DFT results

compound; method; net change in energy since the start [eV]
Si: silicon with 3 N added, in charge state −1, structure 688e44; PBEsol; -3.88
HfO2: polar orthorhombic HfO2 with 1 N, 1 Zr and 3 H added, and 1 Hf and 1 O removed, in charge state +2, structure d41cff; DFT-r2SCAN; -0.24